A Ni$_{\mathrm{Ag}}$ center in CdAgLaP$_2$ (space group P3m1, trigonal) (1 in 9) was studied in r2SCAN, where its substitutional energy equals 0.4 eV. Within HSE06+D3(BJ), SnTiS$_2$Se$_2$ (space group P3m1, trigonal) is found to have a calculated largest eigenvalue gap in the neighborhood of the Fermi level of 0.803 eV and a calculated gap between the highest occupied and lowest unoccupied levels of 0.803 eV. Within r2SCAN, a neutral Hf vacancy (site 2 of 3) in Hf3Zr2N5 (space group Cm) (30-atom cell) is found to have a N(E) within ~0.4 eV of E$_F$ of 0.289 states/eV per atom. Within r²SCAN+rVV10, the (100) ordered Cd$_{0.6}$Zn$_{0.4}$S$_{0.4}$Te$_{0.6}$ surface (space group Imm2, orthorhombic) (4.3 Å film) is found to have an EA of 3.7 eV. Within r2SCAN, Al substituting for In (site 1 of 3) in In3GaP2Sb2 (space group Pm) (1 in 12) is found to have a cell parameter a of 7.446 Å, a lattice parameter b of 4.301 Å, a length of lattice vector c of 7.538 Å, an average bond length at the dopant site (4 nearest neighbors) of 2.535 Å and a relative change in volume per atom of -1.320 %. Within PET-OMat-S (machine-learned potential), a Re$_{\mathrm{Sc}}$ center in B1 ScS (1 in 16) (remark: doubtful) is found to have a substitutional energy of 4.8 eV. Within PBEsol, a neutral H vacancy (2-fold site) in Ba2CdH6 (space group I4/mmm) (36-atom cell, from the pure elements) is found to have a defect formation energy of 0.7 eV. Within r²SCAN+D3(BJ), SnZrS$_4$ (space group C2/m, monoclinic) is found to have a cell parameter a of 13.51 Å, a lattice parameter b of 3.660 Å, a length of lattice vector c of 12.76 Å, a calculated density of 4.067 g/cm^3, a mean nearest-neighbor separation of 2.543 Å and a ∠(a, c) of the conventional cell of 118.9 degrees. Within HSE06, the (010) Zn$_4$Ca$_3$ surface (space group Immm, orthorhombic) (6.6 Å film) is found to have a calculated bandgap energy of 0.0 eV. Within PET-OMAD-S (machine-learned potential), ordered Mg$_{0.25}$Cd$_{0.25}$Hg$_{0.5}$S (space group I$\bar{4}$2m, tetragonal) is found to have a heat of formation of -0.6 eV atom⁻¹. W$_4$Mo$_3$TaB$_4$ (space group Amm2, orthorhombic) was studied in HSE06, where its N(E) within ~0.4 eV of E$_F$ equals 0.398 states/eV per atom. An I$_{\mathrm{S}}$ center (site 2 of 3) in ScNaP$_2$S$_6$ (space group Fdd2, orthorhombic) (1 in 24) was studied in HSE06, where its substitutional energy equals 1.3 eV. A two-dimensional (2D) nanosheet of AcFBrI (space group R3m, rhombohedral) (1 layer) was studied in r²SCAN+D3(BJ)+SOC, where its direction-averaged hole mass m$_h$ (harmonic mean) equals 0.654 mₑ. A neutral La-on-Mg antisite in Mg3La3PdAu2 (space group P31m) (54-atom cell) was studied in r2SCAN, where its N(E) within ~0.4 eV of E$_F$ equals 0.816 states/eV per atom. Within EV93, the (110) CoPdAg$_2$F$_6$ surface (space group P$\bar{1}$, triclinic) (12.8 Å film) is found to have a largest atomic spin magnetic moment of 2.966 μB. the (11$\bar{2}$0) ZrSnBr$_6$ surface (space group R$\bar{3}$, rhombohedral) (17.1 Å film) was studied in rMS-RPBEl, where its EA equals 4.7 eV. Ba$_2$CN$_2$Br$_2$ (space group C2/m, monoclinic) was studied in PET-OMat-S (machine-learned potential), where its heat of formation equals -1.6 eV atom⁻¹. A Sb$_{\mathrm{Nb}}$ center in a sheet of NbOBr$_2$ (1 in 8) was studied in HSE06, where its cell parameter a equals 3.937 Å, its lattice parameter b equals 7.260 Å, its thickness d from the bottommost to the topmost atom equals 4.195 Å, its average bond length at the dopant site (2 nearest neighbors) equals 2.213 Å and its relative change in area per atom equals 4.585 %. An Al$_{\mathrm{Zn}}^{0}$ center (site 2 of 4) in AlZn$_8$Mg$_3$ (space group Cm, monoclinic) (36-atom cell, from the pure elements) was studied in OFR2 (remark: doubtful: it includes the strain energy of another functional's geometry), where its defect formation energy equals 0.2 eV. A slab model of the (010) surface of CuHf$_2$Ge (about 8 Å thick (on the ordered crystal's own axes), with Zn for the outermost Cu) was studied in PBEsol, where its mean nearest-neighbor separation equals 2.552 Å, its thickness d from the bottommost to the topmost atom equals 6.097 Å and its minimum distance d$_{min}$ from a substitution site to any atom in the rest of the slab equals 2.605 Å. DyVO4 (space group I41/a) was studied in HSE06, where its magnetization M equals 0.8 μ_B/atom. TlLa$_2$NaSeS$_3$ (space group Pm, monoclinic) was studied in PET-OMat-S (machine-learned potential), where its heat of formation equals -1.7 eV atom⁻¹. Within BEEF-vdW, the (101) Au$_4$Pd$_2$Ba surface (space group I4/mmm, tetragonal) (12.9 Å film) (remark: doubtful) is found to have a N(E) within ~0.2 eV of E$_F$ of 0.341 states/eV per atom. the (101) BiPr$_2$O$_2$ surface (space group I4/mmm, tetragonal) (3.8 Å film) was studied in PBEsol (remark: doubtful), where its electron spin polarization in an energy window around E$_F$ equals 96.10 %. Within r2SCAN, the (001) Au$_2$PdMg$_8$ surface (space group Immm, orthorhombic) (6.2 Å film) is found to have a surface energy of 0.9 J m⁻². the (11$\bar{2}$0) ordered NaNbSe$_{1.5}$S$_{0.5}$ surface (space group P3m1, trigonal) (5.2 Å film) was studied in HISS, where its ionization potential (IP) equals 4.8 eV. Within r2SCAN, a Cd$_{\mathrm{Zn}}$ center (next to 1 Ni and 2 Zn) in Zn$_3$NiLa$_2$ (space group Pmm2, orthorhombic) (1 in 12) is found to have a N(E) within ~0.4 eV of E$_F$ of 0.779 states/eV per atom. Within PBEsol, a Vac$_{\mathrm{Si}}^{0}$ center (site 1 of 2) in a sheet of SiAs$_2$ (48-atom cell, As-rich) is found to have a defect formation energy of 2.2 eV. Ni$_3$GeSi (space group P$\bar{6}$m2, hexagonal) was studied in r2SCAN, where its cell parameter a equals 3.792 Å, its length of lattice vector c equals 4.898 Å, its calculated density equals 7.537 g/cm^3, its mean nearest-neighbor separation equals 2.338 Å and its smallest interatomic separation equals 2.189 Å. Within HSE06, a Mo$_{\mathrm{Nb}}$ center in VNb$_2$Hf$_2$C$_5$ (space group R$\bar{3}$m, rhombohedral) (1 in 8) (remark: doubtful: the cells may differ in a second way, such as a distortion that only some of them made, so their differences needn't come from the stated change) is found to have a N(E) within ~0.4 eV of E$_F$ of 0.228 states/eV per atom. the (010) ordered Ta$_{0.5}$Nb$_{0.5}$Mo surface (space group Cmm2, orthorhombic) (4.6 Å film) was studied in BEEF-vdW, where its calculated bandgap energy equals 0.0 eV. Within rVV10, a sheet of V2SnPt2Se10 (space group Cm) (1 layer) is found to have a magnetization M of 0.1 μ_B/atom.